lanthanum- and cerium-doped Pca2_1 HfO$_2$ with the two dopants on 6.25% and 3.12% of the cation sites respectively and 1.56% of the O sites vacant for charge compensation, zero stress, single Hf$_{29}$La$_2$CeO$_{63}$ SQS cell, homogeneous polarization switching with polar and spacer layers interchanged | r²SCAN+rVV10 | average anion displacement relative to the cations 0.506 Å | effective charge per anion over the polarisation reversal path -1.94 e
a-InGaZnO$_4$ obtained at a quenching rate of 3 K ps⁻¹, Ga atom (bonded to 5 O; 1.66 Å from the defect) at an O vacancy (charge +2; the missing O was bonded to 3 Ga; nearest metals Ga at 1.7 Å, Ga at 2.1 Å, Ga at 2.7 Å, Ga at 2.7 Å and In at 3.3 Å) | DFT (r2SCAN) (remark: not checked against measurements; a learned potential made the glass; includes a lasting rearrangement of the glass; without the cell's charged background, about 0.2 eV higher per unit of positive charge; with the core hole its sign may differ) | initial-state Ga 1s binding energy relative to the average for gallium in the defect-free film 0.45 eV | Ga 1s binding energy shift without final-state effects, relative to the same atom in the absence of the defect 0.13 eV
electron-induced loss of a singly charged oxygen cation from gas-phase TaOF leaving neutral TaF and 2 free electrons | r²SCAN-D4//ωB97X-D3(BJ) (remark: not checked against measurements) | reaction threshold energy from thermochemistry at 0 K 21.97 eV
gas-phase dissociative electron attachment e⁻ + GeMe3(SiH3) → GeMe3⁻ + SiH3 | PBE0-D3(BJ)//ωB97X-D3(BJ) (remark: not checked against measurements) | reaction threshold energy from thermochemistry at 0 K 1.98 eV
reaction Ir(EtCp)(cod)* → Ir(cyclo[C(CHCH3)CHCHCHCH])(cod)* + H* on Ir(111) precovered with 5.6 NH per nm², 1.61 nm² cell, cod: 1,5-cyclooctadiene | optB88-vdW//rev-vdW-DF2 (remark: the same calculation in rev-vdW-DF2 missed its lab check on clean surfaces' barriers; the layer has a lower arrangement that the search missed; the layer rearranges into a lower form than its reference; the search may have missed a lower arrangement of the layer) | reaction barrier measured from the adsorbed reactant 1.52 eV | E$_a$,app (from the gas-phase reactant) 0.15 eV
cubic indium oxide, Ag dopant on an In site, RTA solution at 300 K, 1×10²⁰ uncharged defects per cm³ on C2 indium positions | HSE06 (partly with r²SCAN force constants) + T-matrix and Boltzmann transport (remark: the same calculation in r2SCAN missed its lab check; the change in the bonds probably reaches beyond the atoms calculated) | frequency below which phonons contribute 50% of κ$_L$ 1.5 THz | phonon mean free path (MFP) at which cumulative κ reaches 50% of the total 120 nm
HfO$_2$ with the monoclinic P21/c structure, Mg acceptors on 3.12% of the cation sublattice, O-site vacancies (1.56%) providing charge compensation, zero pressure, one Hf$_{31}$MgO$_{63}$ SQS | DFT (PBEsol) (remark: not checked against measurements) | energy relative to the polar orthorhombic Pca2_1 phase -60.4 meV per formula unit
clean Pt(111), tetrakis(dimethylamido)hafnium adsorbed on a full inhibitor layer of ethanol (bound by EtOH → C2H5O* + ½ H2; 4.2 per nm²), 1.67 nm² supercell | optB88-vdW//r²SCAN+rVV10 (remark: not checked against measurements; the reference layer relaxed to a lower form) | molecular adsorption energy (negative if bound) -0.65 eV
hexafluorobutadiene adsorbed on bare C54-TiSi2(001), coverage 0.64 per nm², reacted: split into C4F3 (on Si and Ti) and 3 × F (on Ti), 3 C-F bonds opened | optB88-vdW (remark: not checked against measurements; the thin slab distorts; the surface is metastable, as it has a lower form; other products may be lower) | reactive adsorption energy relative to the gas-phase molecule (negative = exothermic) -8.65 eV
clean Ru(0001), band of the Ru-S stretch of S bonded to C and three Ru (the lower in wavenumber of 2 such; one mode per cell) at the reacting site after the step EtSH → SEt* + H* (EtSH dissociates at a bond to H), cell area 1.0 nm² | rev-vdW-DF2 (remark: the product may have lower forms) | mean internuclear distance r of the bonds taking part in the stretch 2.296 Å
tetragonal tungsten disilicide (I4/mmm), C11b structure, uniaxial tension along [001], all other stress components relaxed | DFT (r2SCAN) (remark: past the first instability in r2SCAN) | min. phonon freq. (10% tensile strain, small-supercell q-points, excl. Γ acoustic modes, imaginary if < 0) -1.16 THz | min. phonon freq. (15% tensile strain, small-supercell q-points, excl. Γ acoustic modes, imaginary if < 0) -3.29 THz
orthorhombic lanthanum gallate (Pnma) | r²SCAN+rVV10 with PBEsol's Born charges and ε∞ | static ε$_r$ (at 0 K) 26.4
amorphous HfO$_2$ with 6.7 OH/nm², reaction O-[C4H12NSi]* + HfCp2Me2 → O-Hf(C5H5)2Me* + [C4H12NSi]Me (HfCp2Me2 = bis(cyclopentadienyl)dimethylhafnium) at a full inhibitor layer of bis(dimethylamino)dimethylsilane (bound by SiMe2(NMe2)2 + H* → SiC4H12N* + C2H7N; 1.7 per nm²), in-plane cell area 1.19 nm², pressure of the gas 10 Pa | transition-state theory on HSE06-D3(BJ)//r²SCAN+rVV10 (remark: not checked against measurements; a higher saddle may lie on the way; from a constrained structure, not a true saddle; one patch of a glass that a learned potential made; with estimated vibrations) | common logarithm of the forward reaction rate coefficient (per second, from the adsorbed state) at 250 °C -22.7
a (100) superlattice of rutile TiO2 and SnO2, 3 and 1 cation planes in turn, stress-free, space group P2/m, the ideal rutile cell's axes | DFT-LDA (remark: the same calculation in PBEsol on the r2SCAN+rVV10 structure missed its lab check) | ion-clamped dielectric constant in the a direction 6.24 | clamped-ion permittivity along the b axis 6.41 | optical-frequency dielectric constant for E ∥ c 7.64
amorphous In$_3$GaZn$_2$O$_8$ capped with amorphous HfO$_2$, O atom (bonded to 1 H at 0.96 Å, 1 Zn at 2.14 Å and 2 Hf at 2.15 to 2.76 Å; bonded to the added H; 1.0 Å into the amorphous HfO2 from the interface) at interstitial H (charge +1; 0.2 Å into the amorphous HfO2 from the interface) in a stack | r²SCAN ΔSCF on HSE06 geometries (remark: atoms' shifts narrowly missed their lab check; one small model of the interface) | E$_B$(O 1s, with defect) − E$_B$(O 1s, same atom without defect) 2.43 eV
amorphous 2:1:1 indium-gallium-zinc oxide, In atom (neighbours O at 2.05, 2.12, 2.16, 2.19 and 2.23 Å; H at 2.02 Å; nearest metal Zn at 3.01 Å; 2.02 Å from the defect) at interstitial H (charge 0; as H on metal; nearest metals Zn at 1.8 Å, Zn at 1.9 Å, In at 2.0 Å, Zn at 2.4 Å and Ga at 3.2 Å) | DFT (r2SCAN) (remark: a learned potential made the glass; this method's Ga and In couplings were 30 to 70% too small in two measured radicals; the isotropic part lacks core polarization; this form is never the stable one in HSE06) | ¹¹⁵In isotropic hyperfine coupling constant -134 MHz | smallest-magnitude principal value of the ¹¹⁵In hyperfine tensor -104 MHz | principal hyperfine parameter A$_{ii}$ of ¹¹⁵In (second largest in magnitude) -147 MHz | principal value of A(¹¹⁵In) with the largest magnitude -151 MHz
monolayer NbOI$_2$ in the NbOI$_2$-type structure, at +2% strain along the metal-oxygen chain axis with the other axis held, relaxed from a polar start | HSE06 on r²SCAN+rVV10 geometries (remark: not checked against measurements) | valence band maximum relative to the vacuum above (at X) -5.940 eV | conduction band edge at Y with respect to the vacuum level above the slab -3.986 eV
hexagonal cobalt (P6$_3$/mmc), H atoms dispersed at random in the lattice interstices, c = 6.2/100 per lattice site, FM starting guess | LDA on PBEsol geometries | mean absolute local magnetic moment 1.40 μB | maximum magnitude of the on-site magnetic moment 1.57 μB
Si(100)-(2×1):H with one H bonded to each Si of every dimer, band of the symmetric C-H stretch of CH2 bonded to C and N (one mode per cell) at the reacting site after the step Si-H* + Hf(NEtMe)4 → Si-Hf(NEtMe)3* + HNEtMe, cell area 1.2 nm² | r²SCAN+rVV10 (remark: the product may have lower forms) | mean internuclear distance r of the bonds taking part in the stretch 1.108 Å | longitudinal interatomic force constant (Cartesian IFC) of the bond 25.8 eV/Å²
OSG (SiCOH) with two methyl groups per three Si atoms (modeled as Si$_{27}$C$_{18}$O$_{45}$H$_{54}$), one Ar atom, in the limiting constriction of one cell, whose centre lies 1.77 Å from the nearest atom of the undistorted network, shortest contact 2.46 Å for Ar···H | rev-vdW-DF2 on r²SCAN+rVV10 geometries (remark: not checked against measurements; the glass is a bond-switching model; what the saddle joins is unconfirmed; the top is approximate, as no saddle converged) | gas permeation barrier, taken as the maximum insertion energy along the easiest path through the glass with respect to the free gas 0.26 eV | migration barrier from the lowest-energy site to the highest saddle point on the most favorable path through the glass 0.45 eV
the gas-phase dissociation AlF3(thf) → AlF3 + THF, thf: tetrahydrofuran | ωB97M-V//ωB97X-D3(BJ) (remark: not checked against measurements) | BDE at 0 K 1.67 eV
Rh (Fm-3m), Ru on Rh's site at the intrinsic stacking fault on (111) | RPBE on r²SCAN geometries (remark: not checked against measurements) | E$_{seg}$ at the site nearest the fault plane, negative for binding -0.043 eV
C at the Ir(111)/TaN(0001) coincidence interface with Ta-terminated WC-type TaN, one solute per 1.02 nm² of interface, lattice-matched at 16:13 surface cells with a 13.9° twist, mismatch strain of 2.7% and 2.7% taken up by TaN | RPBE (remark: not checked against measurements; an idealized interface, with no sites tried inside the TaN) | minimum segregation energy over all sites, relative to an interstitial site in bulk Ir (negative if bound) -1.93 eV
CH3CO adsorbed on Ni(111) | r²SCAN+rVV10//rev-vdW-DF2 (remark: the same calculation in rev-vdW-DF2 missed its lab check) | formation energy w.r.t. CH$_4$(g) + H$_2$O(g) + H$_2$(g) 1.95 eV
wurtzite AlN with Ca on 16.7% of the cation sites and Ti on 16.7% of the cation sites, (0001) film at +2% biaxial strain, one quasi-random Al32Ca8Ti8N48 cell, single domain | r²SCAN+rVV10 (remark: not checked against measurements) | stress-form piezoelectric constant (e33) 1.94 C m⁻² | stress-form piezoelectric constant (e31) -0.43 C m⁻² | stress-form piezoelectric constant (e15) -0.16 C m⁻² | e$_{31}$,eff of a substrate-clamped thin film -1.46 C m⁻²
isolated neutral Al–Nb atom pair, lowest state found, referenced to the free atoms | scalar-relativistic LDA (remark: not checked against measurements) | interatomic potential at 0.2 Å 9890.4 eV | interatomic potential at 0.25 Å 6077.6 eV | interatomic potential at 0.3 Å 3955.8 eV | interatomic potential at 0.35 Å 2717.6 eV | interatomic potential at 0.4 Å 1952.5 eV | interatomic potential at 0.45 Å 1436.3 eV
Br loss from WClBr$_3$⁺ to give WClBr$_2$⁺ in the gas phase | ωB97M-V//ωB97X-D3(BJ) (remark: not checked against measurements; a ground state's spin is unsure) | energy of dissociation at 0 K 3.23 eV
dissociative attachment (e + ScH → Sc + H⁻, gas phase) | r²SCAN-D4//ωB97X-D3(BJ) (remark: not checked against measurements; a ground state's spin is unsure) | reaction threshold energy from thermochemistry at 0 K 1.89 eV
cubic trimolybdenum silicide (Pm$\bar{3}$n), Mo interstitial, displacing one Si atom from its lattice site | DFT (r2SCAN) | defect relaxation volume (216-site supercell) 26.1 Å³ | minimum interatomic distance between the defect atom and Si 2.41 Å
a-SiCN:H (39 at.% H, Si$_{36}$N$_{22}$C$_{28}$H$_{54}$), reaction Si-H + H2 → Si-H + H2 of one molecule with one Si-H bond, average of 3 typical bonds | r²SCAN on r²SCAN+rVV10 geometries (remark: barely checked against measurements; the glass is a bond-switching model; probably about 0.2 eV too low, to judge by coupled cluster on molecules) | reaction barrier measured from the free molecule and the empty glass 2.61 eV | activation energy E$_a$ from the lowest-energy pre-reaction state at the bond 2.59 eV
the reaction CHNH* → CH* + NH* on Mo/Si-terminated tetragonal MoSi2(110) | optB88-vdW//rev-vdW-DF2 (remark: not checked against measurements) | reaction energy with each species adsorbed separately -1.05 eV
the aqueous cleavage of the In-O bond of In(OH)2(H2O)-OIn(OH)2(H2O) (a cluster model of In2O3) by H2PO4⁻, 3 further explicit waters, etchant at 1 mol/L, a path on which the metal first binds the new group | ωB97M-V/C-PCM//B3LYP-D4 (remark: this method missed its lab check; includes the metal's uptake of water; the metal may hold too few waters; forms with a further bridge, which can be much lower, were left out) | G$_{rel}$ of the product complex (25 °C, reference: infinitely separated reactants) -52.2 kJ/mol